First-principles data

When FeRuScZr (F-43m, no. 216) is calculated with HSE06, the density of states within about 0.2 eV of the Fermi level is 0.391 states/eV per atom, the mean Fermi velocity is 7.098 10⁵ m/s, the shear modulus (Hill average) is 92.09 GPa, the Young's modulus (Hill average) is 232.2 GPa, the elastic constant C11 is 318.0 GPa and the elastic constant C12 is 83.42 GPa.
We ran rVV10 on S2Se4SnZr2 (P3m1, no. 156) (+2.4% uniaxial strain along [11-20]) and found that its lowest optical phonon at the zone centre (negative if imaginary) is 20.96 cm⁻¹.